Within a model fitted to full electron-phonon transport (PBEsol, on bands fitted to HSE06's, with spin-orbit coupling), ZnAl2GeSb4 in I-42m, #121 (carriers: both) is found to have a best power factor with electrons, as a mean over directions, by a model fitted to full matrix elements of 47 μW/(cm K²) and a best power factor with holes, as a mean over directions, by a model fitted to full matrix elements of 37 μW/(cm K²).

zinc diarsenide (ZnAs2) in I4_122, #98 (temperature: 300) was studied in Boltzmann equation in PET-MAD, on a structure that the potential relaxed and DFT didn't, where its share of the lattice thermal conductivity that is tunnelling between modes at 300 K by the Boltzmann equation in a learned potential equals 3.00 %, its share of the heat-carrying phonons' scattering that is by four-phonon collisions at 300 K by the Boltzmann equation in a learned potential equals 8.0 %, its free path beyond which half of the heat is carried at 300 K by the Boltzmann equation in a learned potential equals 52.5 nm, its lattice thermal conductivity along a at 300 K by the Boltzmann equation in a learned potential equals 3.33 W/(m K), its lattice thermal conductivity along b at 300 K by the Boltzmann equation in a learned potential equals 3.33 W/(m K) and its lattice thermal conductivity along c at 300 K by the Boltzmann equation in a learned potential equals 5.64 W/(m K).